First-principles data

One impact of a neutral 50 eV Ar atom on fluorinated monoclinic HfO2(-111), with 18.3 F per nm² (incident along the normal, aimed at a point 0.1 Å from the middle of the widest gap between the top atoms, on a line that passes 1.73 Å from F 1.0 Å above the top and 1.85 Å from F 0.3 Å above the top, slab at 0 K) was studied in r2SCAN molecular dynamics (remark: not checked against measurements; one trajectory, not a mean), where its kinetic energy of the reflected Ar equals 14.20 eV, its share of its energy that the reflected Ar keeps equals 28.4 %, its exit angle of the reflected Ar (from the normal) equals 21 degrees and its scattering angle of the reflected Ar (from its incident direction) equals 159 degrees. Within RPBE molecular dynamics, one impact of a neutral 5 eV Ar atom on (0001)-oriented graphite (incident angle 60° (0° = normal), undeflected path 1.74 Å from one C and 1.03 Å from a second, both in the topmost layer, sample at 0 K) (remark: not checked against measurements; the slab relaxed to another structure in this functional; one trajectory, not a mean) is found to have a kinetic energy of the reflected Ar of 3.72 eV and a share of its energy that the reflected Ar keeps of 74.5 %. One impact of a neutral 25 eV Ar atom on rearranged NH₂/NH-functionalized a-Si₃N₄ surface (incident along the normal, aimed at a point 0.1 Å from the middle of the widest gap between the top atoms, on a line that passes 1.87 Å from H 2.1 Å below the top and 0.54 Å from N 3.1 Å below the top, slab at 0 K) was studied in r2SCAN molecular dynamics (remark: not checked against measurements; the total energy wasn't well conserved; one trajectory, not a mean; a learned potential made the glass), where its kinetic energy of the reflected Ar equals 3.64 eV and its share of its energy that the reflected Ar keeps equals 14.6 %. Within r2SCAN molecular dynamics, one impact of a neutral 25 eV Ar atom on bare Si(100)-p(2×2) surface with asymmetric dimers (launched straight down at a 0 K slab, toward a spot 0.1 Å from the highest Si atom, on a line 0.10 Å from a top Si and 1.82 Å from another Si 1.4 Å below the top) (remark: not checked against measurements; one trajectory, not a mean) is found to have a kinetic energy of the reflected Ar of 0.88 eV, a share of its energy that the reflected Ar keeps of 3.5 %, an exit angle of the reflected Ar (from the normal) of 22 degrees and a scattering angle of the reflected Ar (from its incident direction) of 158 degrees. One impact of a neutral 25 eV Ar atom on bare Ge(100)-p(2×2) surface with asymmetric dimers (incident along the normal, on a line that passes 0.78 Å from Ge 3.0 Å below the top and 1.28 Å from Ge 4.4 Å below the top, slab at 0 K) was studied in r2SCAN molecular dynamics (remark: not checked against measurements; one trajectory, not a mean), where its kinetic energy of the reflected Ar equals 6.47 eV, its share of its energy that the reflected Ar keeps equals 25.9 %, its exit angle of the reflected Ar (from the normal) equals 24 degrees and its scattering angle of the reflected Ar (from its incident direction) equals 156 degrees. One impact of a neutral 25 eV Ar atom on amorphous SiO₂ with a free OH surface concentration of 1.4 × 10¹⁴ cm⁻² (incident along the normal, on a line that passes 1.52 Å from O 3.6 Å below the top and 1.12 Å from O 6.3 Å below the top, slab at 0 K) was studied in r2SCAN molecular dynamics (remark: not checked against measurements; the total energy wasn't well conserved; one trajectory, not a mean; a learned potential made the glass), where its kinetic energy of the reflected Ar equals 1.35 eV and its share of its energy that the reflected Ar keeps equals 5.4 %. Within r2SCAN molecular dynamics, one impact of a neutral 35 eV Ar atom on clean Ru(0001) (incident along the normal, aimed at a point 0.1 Å from the middle of the widest gap between the top atoms, on a line that passes 1.46 Å from Ru at the top and 1.58 Å from Ru at the top, slab at 0 K) (remark: not checked against measurements; one trajectory, not a mean) is found to have a kinetic energy of the reflected Ar of 2.24 eV, a share of its energy that the reflected Ar keeps of 6.4 %, an exit angle of the reflected Ar (from the normal) of 1 degrees and a scattering angle of the reflected Ar (from its incident direction) of 179 degrees. Within r2SCAN molecular dynamics, one impact of a neutral 25 eV Ar atom on Cl/Si₀.₅Ge₀.₅(100)-(2×1) at a coverage of 1 Cl per dimer atom (incident along the normal, on a line that passes 0.53 Å from Cl 2.0 Å above the top and 1.22 Å from Ge at the top, slab at 0 K) (remark: not checked against measurements; one trajectory, not a mean) is found to have a kinetic energy of the reflected Ar of 3.65 eV, a share of its energy that the reflected Ar keeps of 14.6 %, an exit angle of the reflected Ar (from the normal) of 48 degrees and a scattering angle of the reflected Ar (from its incident direction) of 132 degrees. One impact of a neutral 25 eV Ar atom on bare Mo(110) (incident along the normal, on a line that passes 0.87 Å from Mo at the top and 0.84 Å from Mo 2.1 Å below the top, slab at 0 K) was studied in r2SCAN molecular dynamics (remark: not checked against measurements; one trajectory, not a mean), where its kinetic energy of the reflected Ar equals 9.30 eV, its share of its energy that the reflected Ar keeps equals 37.2 %, its exit angle of the reflected Ar (from the normal) equals 29 degrees and its scattering angle of the reflected Ar (from its incident direction) equals 151 degrees. Within r2SCAN molecular dynamics, one impact of a neutral 25 eV Ar atom on bare W(110) (incident along the normal, aimed at a point 0.1 Å from the highest W atom, on a line that passes 0.10 Å from W at the top and 1.48 Å from W 2.1 Å below the top, slab at 0 K) (remark: not checked against measurements; one trajectory, not a mean) is found to have a kinetic energy of the reflected Ar of 12.67 eV, a share of its energy that the reflected Ar keeps of 50.7 %, an exit angle of the reflected Ar (from the normal) of 8 degrees and a scattering angle of the reflected Ar (from its incident direction) of 172 degrees. One impact of a neutral 15 eV Ar atom on clean Cu(111) (launched straight down at a 0 K slab, toward a spot 0.1 Å from the highest Cu atom, on a line 0.10 Å from a top Cu and 1.36 Å from another Cu 2.1 Å below the top) was studied in PBEsol molecular dynamics (remark: not checked against measurements; one trajectory, not a mean), where its kinetic energy of the reflected Ar equals 2.32 eV and its share of its energy that the reflected Ar keeps equals 15.5 %. Within r2SCAN molecular dynamics, one impact of a neutral 15 eV Ar atom on 1L-MoS₂ (incident along the normal, aimed at a point 0.1 Å from the highest atom, which is S, on a line that passes 0.10 Å from S at the top and 1.73 Å from Mo 1.6 Å below the top, slab at 0 K) (remark: not checked against measurements; one trajectory, not a mean) is found to have a kinetic energy of the reflected Ar of 1.18 eV, a share of its energy that the reflected Ar keeps of 7.9 %, an exit angle of the reflected Ar (from the normal) of 8 degrees and a scattering angle of the reflected Ar (from its incident direction) of 172 degrees.